We ran r2SCAN meta-GGA on a Co_Ni substitutional defect at the Σ7 (321)[-111] symmetric tilt GB in NiAl (CsCl type) (most stable site, one solute atom per 0.92 nm²) and found that its shortest Co-Al distance from the solute is 2.38 Å, its shortest Co-Ni distance from the solute is 2.79 Å, its Bader charge of the Co solute is -2.12 e, its m_Hirshfeld of the Co solute is 0.98 μB and its site volume of the Co solute from Voronoi tessellation is 11.6 Å³.